r2SCAN+rVV10 predicts that Mg-doped layered hexagonal ZnO (66.7% of cation sites, layers held flat) (film constrained in plane to the (0001) net of the wurtzite phase, equibiaxial strain +2%, alloy modeled by one Mg<sub>32</sub>Zn<sub>16</sub>O<sub>48</sub> SQS) (remark: not checked against measurements) has an energy relative to the wurtzite film of 29.7 meV per formula unit.